DFT results

| compound | space group | case | theory | calculated band gap [eV] | experiment |
|---|---|---|---|---|---|
| MgZnSSe | #156 | -1.5% isotropic strain within the (0001) plane | HSE06@PBE | 2.6 | - |
| TiMoSi | #189 | - | RPBE | 0.0 | - |
| α-bismuth | - | under uniaxial strain of -1.5% in the [1-100] direction | GGA-PBEsol | 0.0 | unstrained Bi (R-3m): smallest direct gap 0.01 eV (semimetal, gap at L point, approximate) |
| CsPbI2Br perovskite | P4/mmm | - | SCAN | 1.5 | - |
| Al4Cl7 | #166 | at p = 4 GPa | PBE0 | 4.1 | - |
| SnWSe4 | #10 | at p = 3 GPa | optB88-vdW | 0.0 | - |
| Hf5VC4 | P-3m1 | - | GGA-PBEsol | 0.0 | - |
| yttrium tantalate | #65 | at the lattice parameters of ScTaO4 | r2SCAN0 | 5.5 | unstrained YTaO4 (phase not stated): optical gap 5.2 eV (luminescence excitation spectrum) |
| Al5P4As | #82 | - | DFT-LDA | 1.5 | - |
| SnSiC2 | #115 | -1% isotropic strain within the (100) plane | WC | 1.0 | - |
| KYSn2O6 | #123 | at the lattice parameters of KYTi2O6 | r²SCAN | 4.0 | - |
| Mg2ScTaO6 | #123 | - | HSE03 | 2.2 | - |